Fe2AlB2 MAB phase, substitutional C impurity at the B site (CB), dopant: C, 25% by PBE → spin polarization near the Fermi level -28.89 %, total spin moment per cell 5.385 Bohr magnetons, maximum atom-resolved spin moment 1.399 Bohr magnetons
orthorhombic VSnO4 (space group Cmmm), neutral vacant O site (Va_O) (next to 1 Sn and 2 V), supercell size: 24 atoms by LDA → spin polarization near the Fermi level 89.21 %, total spin moment per cell 5.975 Bohr magnetons, maximum atom-resolved spin moment 1.388 Bohr magnetons
orthorhombic BaSrZrRuO6 (space group Pmmm) by PBEsol → spin polarization near the Fermi level -9.51 %
Mo2Fe (space group Fmmm), (001) surface, 6.4 Å film by PBE → spin polarization near the Fermi level -3.98 %
MoFePt2 (space group P4/mmm), (110) surface, 5.7 Å film by PBEsol (remark: doubtful) → spin polarization near the Fermi level -37.87 %
(11-20) hexagonal CoAg surface (space group P-6m2), 5.3 Å slab by PBEsol (remark: doubtful) → spin polarization near the Fermi level -64.47 %
Pr2SnGe2 (space group P4/mbm) by r²SCAN → spin polarization near the Fermi level 67.92 %, maximum atom-resolved spin moment 2.138 Bohr magnetons
(111) Cu3Au-type PtNi3 surface, 10.6 Å slab by r²SCAN → spin polarization near the Fermi level -74.67 %, maximum atom-resolved spin moment 1.014 Bohr magnetons
CeAgCuGe2 (space group I-4m2) by PBE → spin polarization near the Fermi level 76.55 %, maximum atom-resolved spin moment 0.756 Bohr magnetons, isotropic shear modulus μ (Hill approximation) 46.16 GPa, modulus of elasticity (Hill average) 117.8 GPa, elastic stiffness c11 146.3 GPa, elastic stiffness c12 46.66 GPa
CoFe (space group Cmmm), (010) surface, 4.0 Å film by PBEsol → spin polarization near the Fermi level -63.30 %, maximum atom-resolved spin moment 2.850 Bohr magnetons
Heusler TiCo2Sn, substitutional Ni impurity at the Co site (NiCo), dopant: Ni, 25% by r²SCAN (remark: doubtful: the average over energy may be far from the value at the Fermi level itself, and can even change the other way) → spin polarization near the Fermi level -15.38 %
tetragonal CaCo2As2 (space group I4/mmm), substitutional Ge impurity at the As site (GeAs), dopant: Ge, 25% by PBE (remark: doubtful: the average over energy may be far from the value at the Fermi level itself, and can even change the other way) → spin polarization near the Fermi level 12.50 %